Simulation summary

At the r2SCAN level, polar orthorhombic (Pca21) HfO2 with Na on 6.25% of the cation sites and compensating vacancies on 4.69% of the O sites (stress-free, one quasi-random Hf30Na2O61 cell, single domain, axis 1 the long one and 3 along the polarization as counted from fluorite) (remark: not checked against measurements) shows a second-order elastic constant C44 of 72 GPa, a second-order elastic constant C55 of 63 GPa and a second-order elastic constant C66 of 88 GPa.
According to LDA, the polar orthorhombic Pca2_1 phase of ZrO2 with 12.5% of its cations replaced by Al clustered on neighbouring sites and 3.12% of its O sites vacant for charge compensation (zero stress, Zr28Al4O62 supercell, single domain, axis 1 ∥ long axis, axis 3 ∥ P (fluorite reference)) (remark: not checked against measurements) has a second-order elastic constant C44 of 71 GPa, a second-order elastic constant C55 of 52 GPa and a second-order elastic constant C66 of 96 GPa.
According to r2SCAN, polar orthorhombic (Pca21) Hf0.5Zr0.5O2 with La on 6.25% of the cation sites and Ta on 6.25% of the cation sites ((001) film at +2% biaxial strain, one quasi-random Hf14Zr14La2Ta2O64 cell, single domain, axis 1 the long one and 3 along the polarization as counted from fluorite) (remark: not checked against measurements) has a second-order elastic constant C44 of 73 GPa, a second-order elastic constant C55 of 22 GPa and a second-order elastic constant C66 of 79 GPa.